First-principles data

compound	space group	functional	result
monoclinic NaB3SeO7	P21/c	r2SCAN	formation energy -2.12 eV per atom
monoclinic IrZn4	C2/c	r2SCAN	volume-normalised absorption cross-section of a small spherical particle in water over 400–700 nm 15 μm²/μm³; volume-normalised absorption cross-section of a small spherical particle in water over 700–1350 nm 4.6 μm²/μm³
orthorhombic ZnV2S4	Ima2	r2SCAN	mean atoms-in-molecules (AIM) charge on Zn 0.98 e; mean atoms-in-molecules (AIM) charge on V 1.53 e; mean atoms-in-molecules (AIM) charge on S -1.01 e
tetragonal BaY2Ag3	P4/mmm	r2SCAN	Ba 5p orbital occupancy per atom 6.0; normalized first moment of the occupied Ba 5p projected density of states about E_F -14.25 eV; Y 4d orbital occupancy per atom 2.2; normalized first moment of the occupied Y 4d projected density of states about E_F -1.86 eV; Ag 4d orbital occupancy per atom 9.8; normalized first moment of the occupied Ag 4d projected density of states about E_F -5.13 eV